Computed values

- rhombohedral GaInO3 (gallium indium oxide) [R3c]: PBEsol formation enthalpy -1.8 eV atom⁻¹
- rhombohedral Ga2Al3AsSb4 [R3m]: MACE-MPA-0 (machine-learned potential) formation enthalpy -0.2 eV atom⁻¹
- orthorhombic ordered Hf0.5Ti0.5Si2 [Amm2]: AM05 (remark: doubtful: it includes the strain energy of another functional's geometry) formation enthalpy -0.7 eV atom⁻¹
- orthorhombic ordered FeSe0.25Te0.75 [Amm2]: MACE-MPA-0 (machine-learned potential) (remark: doubtful: it includes the strain energy of another functional's geometry) formation enthalpy -0.1 eV atom⁻¹
- monoclinic Hf2ZrSSe5 [Cm], 2D sheet, 1 layer: PET-OMAD-S+D3(BJ) (machine-learned potential) formation enthalpy -1.2 eV atom⁻¹
- wolframite-type ScTaO4: MACE-MPA-0+D3(BJ) (machine-learned potential) formation enthalpy -3.4 eV atom⁻¹
- SnGeSTe [R3m]: PBE (remark: doubtful: it includes the strain energy of another functional's geometry) formation enthalpy -0.2 eV atom⁻¹
- triclinic BPS3O [P1]: MACE-MPA-0 (machine-learned potential) formation enthalpy -0.7 eV atom⁻¹
- monoclinic Ti4N4SO [Cm]: r2SCAN formation enthalpy -1.8 eV atom⁻¹
- zinc-blende SiGe [F-43m]: PW91 (remark: doubtful: it includes the strain energy of another functional's geometry) formation enthalpy 0.0 eV atom⁻¹
- rhombohedral NaNbO3 [R3c]: PBEsol formation enthalpy -2.6 eV atom⁻¹ [experimental value: NaNbO3 (Pbcm): formation enthalpy = -1315.9 kJ/mol (298 K)]
- trigonal intermetallic PtNi2CuAl6 [P3m1]: PBEsol formation enthalpy -0.6 eV atom⁻¹
- 1T-TiSe2, 2D sheet, 1 layer: MACE-MPA-0 (machine-learned potential) (remark: doubtful: it includes the strain energy of another functional's geometry) formation enthalpy -1.1 eV atom⁻¹
- tetragonal ZrO2 (zirconium oxide) [P42/nmc]: PBEsol formation enthalpy -3.5 eV atom⁻¹ [experimental value: ZrO2 (phase not stated): formation enthalpy = -1097.5 kJ/mol (single crystal, 298.15 K, combustion calorimetry)]
- trigonal In4B4N4As3P [P3m1]: LDA (remark: doubtful: it includes the strain energy of another functional's geometry) formation enthalpy -0.2 eV atom⁻¹
- monoclinic TaNbWS6 (tantalum niobium tungsten sulfide) [Cm]: PBE+D3(BJ) formation enthalpy -1.1 eV atom⁻¹
- orthorhombic Mo3ReS8 (molybdenum rhenium sulfide) [Pmm2]: PBE+D3(BJ) formation enthalpy -0.9 eV atom⁻¹
- rhombohedral Cs4NaLiGa2Cl12 [R3m]: PBE+D3(BJ) (remark: doubtful: it includes the strain energy of another functional's geometry) formation enthalpy -1.8 eV atom⁻¹
- MgCdSi2As4 [I-4]: PBE (remark: doubtful: it includes the strain energy of another functional's geometry) formation enthalpy -0.2 eV atom⁻¹
- Rh3Co7 [P3m1]: SevenNet-l3i5 (machine-learned potential) formation enthalpy 0.1 eV atom⁻¹
- monoclinic Sc3InGa2N6 (scandium indium gallium nitride) [C2]: PET-OMat-S+D3(BJ) (machine-learned potential) formation enthalpy -1.0 eV atom⁻¹
- cubic ordered K0.25Rb0.75H [Pm-3m]: PBEsol formation enthalpy -0.2 eV atom⁻¹
- beta-SbO2: PBEsol formation enthalpy -1.5 eV atom⁻¹ [experimental value: Sb2O4 (phase not stated): formation enthalpy = -907.5 kJ/mol (298 K)]
- orthorhombic HfWO4 (hafnium tungsten oxide) [Pmmm]: PBE (remark: doubtful: it includes the strain energy of another functional's geometry) formation enthalpy -2.5 eV atom⁻¹